Simulation summary

Crystal  Space group  Theory  Result
SrAg2TiSe4  I222, no. 23  HSEsol  volume per atom 25.1 A^3/atom
VRe4N3  P-6m2, no. 187  DFT (r2SCAN)  bulk modulus B0 406 GPa
VCoP  Pnma, no. 62  DFT (r2SCAN)  theoretical density 6.85 g/cc; energy relative to competing phases -165 meV atom⁻¹; cohesive energy Ec 5.10 eV atom⁻¹; DOS at EF 0.07 per eV per atom
TlInO2  R-3m, no. 166  r²SCAN+rVV10  shear modulus G 43 GPa; modulus of elasticity 114 GPa